First-principles data

Task: estimate the r2SCAN result for a Zn atom (with a share of the trapped electrons; neighbours O at 1.96 and 1.96 Å; nearest metal Zn at 2.37 Å; 4.57 Å from the defect) at interstitial H (charge -1; as a hydroxyl; nearest metals Zn at 2.4 Å, Zn at 2.4 Å, Ga at 2.5 Å, Zn at 2.9 Å and Zn at 3.1 Å) in amorphous Ga-Zn-O with Ga:Zn = 1:2 (remark: a learned potential made the glass; metals trap two of the electrons, and in HSE06 such forms are almost never as stable as charge +1; includes a lasting rearrangement of the glass).
Answer: change in atomic-sphere s occupancy Δn_s (same atom, with the defect minus without) 0.14

Task: estimate the r2SCAN result for an In atom (with a share of the trapped electrons; neighbours O at 2.14, 2.20 and 2.27 Å; nearest metal In at 2.84 Å; 3.62 Å from the defect) at interstitial H (charge -1; as a hydroxyl; nearest metals Zn at 2.5 Å, In at 2.7 Å, In at 2.8 Å, In at 3.0 Å and Zn at 3.1 Å) in amorphous indium gallium zinc oxide with an atomic ratio of In:Ga:Zn = 2:1:2 (remark: a learned potential made the glass; metals trap two of the electrons, and in HSE06 such forms are almost never as stable as charge +1; includes a lasting rearrangement of the glass).
Answer: change in atomic-sphere s occupancy Δn_s (same atom, with the defect minus without) 0.22

Q: What does r2SCAN give for a Zn atom (with a share of the trapped electrons; neighbours O at 1.94, 1.98 and 1.99 Å; nearest metal In at 2.72 Å; 2.77 Å from the defect) at interstitial H (charge -1; as a hydroxyl; nearest metals Zn at 2.4 Å, Zn at 2.4 Å, Zn at 2.6 Å, Zn at 2.8 Å and In at 2.9 Å) in amorphous In-Zn oxide (In:Zn = 1:5) (remark: a learned potential made the glass; it may ionize in a larger cell; metals trap two of the electrons, and in HSE06 such forms are almost never as stable as charge +1)?
A: The change in atomic-sphere s occupancy Δn_s (same atom, with the defect minus without) is 0.10.

Task: estimate the r2SCAN result for a Ga atom (with a share of the trapped electrons; neighbours O at 1.89 and 1.95 Å; H at 1.62 Å; nearest metal In at 2.61 Å; 1.59 Å from the defect) at an O vacancy with one H 2.6 Å away (charge -1; as H on metal; the missing O was bonded to 1 In, 1 Ga and 1 Zn; the metals nearest to the vacant site are In at 1.5 Å, Ga at 1.6 Å, Ga at 2.6 Å, Ga at 3.5 Å and Ga at 3.6 Å) in amorphous InGaZnO4 (remark: a learned potential made the glass; the structure isn't a minimum in HSE06; metals trap two of the electrons, and in HSE06 such forms are almost never as stable as charge +1).
Answer: change in atomic-sphere s occupancy Δn_s (same atom, with the defect minus without) 0.14

Task: estimate the r2SCAN result for an In atom (with a share of the trapped electrons; neighbours O at 2.07, 2.20, 2.23, 2.35 and 2.40 Å; nearest metal Zn at 3.02 Å; 1.93 Å from the defect) at an O vacancy (charge 0; the missing O was bonded to 2 In, 1 Ga and 1 Zn; nearest metals Ga at 1.6 Å, In at 1.9 Å, Zn at 2.3 Å, In at 2.7 Å and Ga at 3.0 Å) in amorphous indium gallium zinc oxide with an atomic ratio of In:Ga:Zn = 1:1:2 (remark: a learned potential made the glass; includes a lasting rearrangement of the glass).
Answer: change in atomic-sphere s occupancy Δn_s (same atom, with the defect minus without) 0.05

Task: estimate the r2SCAN result for a Ga atom (with a share of the trapped electrons; neighbours O at 1.87, 1.88 and 2.10 Å; nearest metal Zn at 2.62 Å; 1.49 Å from the defect) at an O vacancy (charge 0; the missing O was bonded to 1 Ga and 2 Zn; nearest metals Ga at 1.5 Å, Zn at 1.6 Å, Zn at 1.8 Å, Zn at 2.9 Å and Zn at 3.8 Å) in amorphous Ga-Zn-O with Ga:Zn = 1:1 (remark: a learned potential made the glass).
Answer: change in atomic-sphere s occupancy Δn_s (same atom, with the defect minus without) 0.10

Task: estimate the r2SCAN result for a Ga atom (with a share of the trapped electrons; neighbours O at 1.88, 1.88 and 1.94 Å; nearest metal In at 2.67 Å; 1.5 Å from the defect) at an O vacancy (charge 0; the missing O was bonded to 1 In and 2 Ga; nearest metals Ga at 1.5 Å, In at 1.6 Å, Ga at 2.6 Å, Ga at 3.3 Å and In at 3.4 Å) in amorphous In-Ga-O with In:Ga = 1:1 (remark: a learned potential made the glass).
Answer: change in atomic-sphere s occupancy Δn_s (same atom, with the defect minus without) 0.07

Q: What does r2SCAN give for an In atom (with a share of the trapped electrons; neighbours O at 2.13, 2.13, 2.18 and 2.54 Å; nearest metal Ga at 2.62 Å; 1.84 Å from the defect) at an O vacancy holding one H (charge -1; as H on metal; the missing O was bonded to 1 In and 2 Ga; nearest metals Ga at 1.7 Å, In at 1.8 Å, Ga at 2.1 Å, Ga at 3.0 Å and Ga at 3.5 Å) in amorphous In-Ga-Zn oxide (In:Ga:Zn = 2:3:1) (remark: a learned potential made the glass; the structure isn't a minimum in HSE06; metals trap two of the electrons, and in HSE06 such forms are almost never as stable as charge +1; includes a lasting rearrangement of the glass)?
A: The change in atomic-sphere s occupancy Δn_s (same atom, with the defect minus without) is 0.15.

Q: What does r2SCAN give for an In atom (with a share of the trapped electrons; neighbours O at 2.09, 2.17, 2.26 and 2.31 Å; nearest metal In at 2.85 Å; 1.78 Å from the defect) at an O vacancy (charge 0; the missing O was bonded to 4 In; nearest metals In at 1.8 Å, In at 1.9 Å, In at 2.3 Å, In at 2.8 Å and Zn at 3.8 Å) in amorphous indium gallium zinc oxide with an atomic ratio of In:Ga:Zn = 3:1:1 (remark: a learned potential made the glass; the structure isn't a minimum in HSE06; includes a lasting rearrangement of the glass)?
A: The change in atomic-sphere s occupancy Δn_s (same atom, with the defect minus without) is 0.08.

Task: estimate the r2SCAN result for an In atom (with a share of the trapped electrons; neighbours O at 2.11, 2.12, 2.15 and 2.35 Å; nearest metal In at 3.05 Å; 4.42 Å from the defect) at interstitial H (charge -1; as a hydroxyl; nearest metals In at 2.6 Å, In at 2.7 Å, In at 2.8 Å, In at 2.8 Å and In at 2.9 Å) in amorphous In2O3 (remark: a learned potential made the glass; metals trap two of the electrons, and in HSE06 such forms are almost never as stable as charge +1; includes a lasting rearrangement of the glass).
Answer: change in atomic-sphere s occupancy Δn_s (same atom, with the defect minus without) 0.07

Q: What does r2SCAN give for an In atom (with a share of the trapped electrons; neighbours O at 2.06, 2.13, 2.25 and 2.27 Å; nearest metal Zn at 3.18 Å; 1.96 Å from the defect) at an O vacancy with one H 3.2 Å away (charge -1; as H on metal; the missing O was bonded to 1 In, 1 Ga and 1 Zn; the metals nearest to the vacant site are In at 1.7 Å, In at 2.0 Å, In at 2.3 Å, Zn at 2.3 Å and Zn at 3.7 Å) in amorphous indium gallium zinc oxide with an atomic ratio of In:Ga:Zn = 5:1:6 (remark: a learned potential made the glass; the structure isn't a minimum in HSE06; metals trap two of the electrons, and in HSE06 such forms are almost never as stable as charge +1)?
A: The change in atomic-sphere s occupancy Δn_s (same atom, with the defect minus without) is 0.06.

Q: What does r2SCAN give for an In atom (with a share of the trapped electrons; neighbours O at 2.08, 2.21, 2.22 and 2.32 Å; nearest metal Zn at 2.71 Å; 2.45 Å from the defect) at an O vacancy holding one H (charge -1; as H on metal; the missing O was bonded to 2 In and 1 Ga; nearest metals Ga at 2.0 Å, In at 2.4 Å, In at 2.4 Å, Zn at 3.1 Å and Ga at 3.1 Å) in amorphous In-Ga-Zn oxide (In:Ga:Zn = 2:1:3) (remark: a learned potential made the glass; it may ionize in a larger cell; metals trap two of the electrons, and in HSE06 such forms are almost never as stable as charge +1; includes a lasting rearrangement of the glass)?
A: The change in atomic-sphere s occupancy Δn_s (same atom, with the defect minus without) is 0.11.

Task: estimate the r2SCAN result for an In atom (with a share of the trapped electrons; neighbours O at 2.16, 2.18, 2.25, 2.44 and 2.52 Å; nearest metal In at 3.24 Å; 2.05 Å from the defect) at an O vacancy (charge 0; the missing O was bonded to 4 In; nearest metals In at 1.8 Å, In at 2.0 Å, In at 2.4 Å, In at 2.6 Å and In at 3.3 Å) in amorphous In-Ga-O with In:Ga = 3:1 (remark: a learned potential made the glass; it may ionize in a larger cell).
Answer: change in atomic-sphere s occupancy Δn_s (same atom, with the defect minus without) 0.09

Q: What does r2SCAN give for a Ga atom (with a share of the trapped electrons; neighbours O at 1.88 and 1.92 Å; H at 1.84 Å; nearest metal In at 2.62 Å; 1.84 Å from the defect) at an O vacancy holding one H (charge -1; as H on metal; the missing O was bonded to 3 Ga; nearest metals Ga at 1.9 Å, Ga at 2.1 Å, Ga at 2.2 Å, Ga at 3.2 Å and Ga at 3.3 Å) in amorphous In-Ga-O with In:Ga = 1:5 (remark: a learned potential made the glass; metals trap two of the electrons, and in HSE06 such forms are almost never as stable as charge +1)?
A: The change in atomic-sphere s occupancy Δn_s (same atom, with the defect minus without) is 0.17.

Task: estimate the r2SCAN result for a Zn atom (with a share of the trapped electrons; neighbours O at 1.91, 2.00 and 2.35 Å; nearest metal Zn at 2.31 Å; 2.58 Å from the defect) at interstitial H (charge -1; as a hydroxyl; nearest metals Ga at 2.5 Å, Zn at 2.5 Å, Zn at 2.5 Å, Zn at 2.6 Å and Ga at 2.7 Å) in amorphous Ga-Zn-O with Ga:Zn = 2:1 (remark: a learned potential made the glass; metals trap two of the electrons; includes a lasting rearrangement of the glass).
Answer: change in atomic-sphere s occupancy Δn_s (same atom, with the defect minus without) 0.12

Q: What does r2SCAN give for a Ga atom (with a share of the trapped electrons; neighbours O at 1.87, 1.88 and 1.90 Å; nearest metal In at 2.51 Å; 2.92 Å from the defect) at an O vacancy holding one H (charge -1; as H on metal; the missing O was bonded to 3 Ga; nearest metals Ga at 1.6 Å, Ga at 2.1 Å, Ga at 2.9 Å, In at 3.1 Å and In at 3.4 Å) in amorphous In-Ga oxide (In:Ga = 1:2) (remark: a learned potential made the glass; metals trap two of the electrons, and in HSE06 such forms are almost never as stable as charge +1; includes a lasting rearrangement of the glass)?
A: The change in atomic-sphere s occupancy Δn_s (same atom, with the defect minus without) is 0.12.